First-principles data

1. a 3-atom Mn cluster on β-Si3N4(10-10) with 4.5 NH2 and 4.5 NH per nm², lowest heaped or upright form: r2SCAN+rVV10 (remark: may include a change of the surface itself) min. d(Mn–Mn), intracluster 2.46 Å, shortest bond length to surface N 2.19 Å, net Bader charge of the cluster 0.26 e, net spin magnetisation of the cluster by Hirshfeld partitioning 3.1 μ_B, cluster adhesion energy referenced to the unrelaxed gas-phase cluster in its supported shape (positive means bound) 2.19 eV
2. Mn_5 on clean β-Mo2N(001), minimum-energy surface-parallel geometry: GGA-PBEsol min. d(Mn–Mn), intracluster 2.74 Å, shortest bond length to surface N 1.85 Å, net Bader charge of the cluster 0.73 e, net spin magnetisation of the cluster by Hirshfeld partitioning 12.2 μ_B, cluster adhesion energy referenced to the unrelaxed gas-phase cluster in its supported shape (positive means bound) 13.97 eV